{"formula": "LiCoV4O8", "sg": "F-43m", "xc": "r2SCAN", "average volume per atom [Å³ per atom]": 10.1}
{"formula": "SnRh2ZrSb2", "sg": "P-4m2", "xc": "r2SCAN+rVV10", "average volume per atom [Å³ per atom]": 21.1}
{"formula": "Ru4HgAg3O12", "sg": "R3", "xc": "r2SCAN", "average volume per atom [Å³ per atom]": 12.8}
{"formula": "Pd6ThCaB", "sg": "R3m", "xc": "r2SCAN", "average volume per atom [Å³ per atom]": 16.7}